Computed values

1. Mo₄S₃Se₃Te₂ in Pm, no. 6: PBEsol (remark: doubtful: it includes the strain energy of another functional's geometry) heat of formation -0.67 eV per atom
2. SnSi₃CGe₃ in Cm, no. 8: MACE-MPA-0 (machine-learned potential) heat of formation 0.20 eV per atom
3. CuGaAsBr in I2₁2₁2₁, no. 24: PBE heat of formation -0.23 eV per atom
4. Al₅InN₆ in C2/m, no. 12: SCAN (remark: doubtful: it includes the strain energy of another functional's geometry) heat of formation -1.14 eV per atom
5. TiHfSi₄ in F222, no. 22: PET-MAD-S 1.6 (machine-learned potential) heat of formation -0.48 eV per atom
6. MgCd₃S₃Se in Pm, no. 6: PET-MAD-S 1.6 (machine-learned potential) heat of formation -1.01 eV per atom
7. Sr₄As₃ in I4̄3d, no. 220: PET-OMat-S (machine-learned potential) heat of formation -1.08 eV per atom
8. AgScSTe in P1, no. 1: PBE heat of formation -0.88 eV per atom
9. Nb2W2Se7Te in Cm: LDA (remark: doubtful: it includes the strain energy of another functional's geometry) heat of formation -0.68 eV per atom
10. CrVO4-type titanium orthosilicate: PBEsol heat of formation -2.89 eV per atom
11. SrAgSeF in P4/nmm, no. 129: PBE heat of formation -2.03 eV per atom
12. Ga3P2As in Cc: PBE heat of formation -0.39 eV per atom
13. CaCu5-type YCo₅: rev-vdW-DF2 (remark: doubtful: it includes the strain energy of another functional's geometry) heat of formation -0.11 eV per atom
14. Sr2TiNbO6 in P4/mmm: PBE (remark: doubtful: it includes the strain energy of another functional's geometry) heat of formation -3.00 eV per atom
15. SrAl2B2Se7 in R32: PBE+D3(BJ) heat of formation -0.51 eV per atom
16. CdSn₃O₄ in P3m1, no. 156: MACE-MPA-0 (machine-learned potential) heat of formation -1.21 eV per atom
17. CdSn5O6 in Pmm2: r2SCAN+rVV10 (remark: doubtful: it includes the strain energy of another functional's geometry) heat of formation -1.37 eV per atom
18. Cd₃MnTe₄ in Pmm2, no. 25: MACE-MPA-0 (machine-learned potential) heat of formation -0.41 eV per atom
19. yttrium monoaluminate in I4/mcm, no. 140: TPSS heat of formation -3.42 eV per atom; vs measured: YAlO3 (perovskite, Pnma): formation enthalpy -1813.4 kJ/mol, or -3.7589 eV/atom (298 K)
20. Sn3P4 in P63/m: LDA heat of formation 0.29 eV per atom
21. Mo4S5SeTe2 in P3m1: r2SCAN+rVV10 (remark: doubtful: it includes the strain energy of another functional's geometry) heat of formation -0.77 eV per atom
22. Hf₃CN₂ in C2/m, no. 12, C2/m order with 44% unlike pairs: SCAN (remark: doubtful: it includes the strain energy of another functional's geometry) heat of formation -1.74 eV per atom
23. S3Cl2 in P21/c: r2SCAN+D3(BJ) heat of formation -0.19 eV per atom
24. Hf₂SeTe₃ in P3m1, no. 156: rVV10 heat of formation -0.74 eV per atom
25. HfZr₂O₆ in Immm, no. 71: MACE-MPA-0 (machine-learned potential) heat of formation -3.52 eV per atom
26. Hf₃W₃Al₂C₄ in P3m1, no. 156: PBEsol heat of formation -0.50 eV per atom
27. GeBiSbSe₄ in R3m, no. 160: rev-vdW-DF2 heat of formation -0.28 eV per atom
28. SrPbTi2O6 in P4/mmm: r²SCAN heat of formation -3.03 eV per atom
29. Ga₂PAs in Ima2, no. 46: SevenNet-0 (machine-learned potential) heat of formation -0.39 eV per atom
30. KSr₂AsI₂ in P6̄m2, no. 187: PBE+D2 heat of formation -1.59 eV per atom
31. ScGe2SbTe5 in P3m1: PBE (remark: doubtful: it includes the strain energy of another functional's geometry) heat of formation -0.40 eV per atom
32. TiMoSi₂ in Pmm2, no. 25: PET-OMat-S (machine-learned potential) heat of formation -0.39 eV per atom